First-principles data

| crystal | space group | method | net magnetic moment [μB per atom] |
|---|---|---|---|
| CeGaO3 | Pnma | BLYP | 0.20 |
| VCr2Pt8 | Immm | PBEsol+SOC | 0.45 |
| Fe2Ir | C2/m | r²SCAN+rVV10 | 2.15 |
| NaMgCuF6 | P312 | DFT-r2SCAN | 0.22 |